[r2SCAN ΔSCF on r2SCAN+rVV10 geometries] (111) surface of iridium with 25% of its fcc hollows occupied by oxygen in a 2×2 superstructure, surface Ir atom (bonded to 9 Ir, and to S of the adsorbate; 1.0 Å below the adsorbate-free surface's top heavy atom) beside intact adsorbed SF4, surface concentration Γ = 0.98 nm⁻² (remark: its lab check passed, but had no case like this; at best metastable, as a reacted form is lower): Ir 4f7/2 BE (vs. E_F, one-point calibration to experiment) = 60.56 eV, iridium 4f7/2 core-electron binding energy shift (ΔCEBE) from the same level in the substrate = -0.25 eV, initial-state contribution to the Ir 4f7/2 core-level shift relative to the substrate peak = -0.42 eV, final-state term of ΔE_B(Ir 4f7/2) relative to the substrate peak = 0.17 eV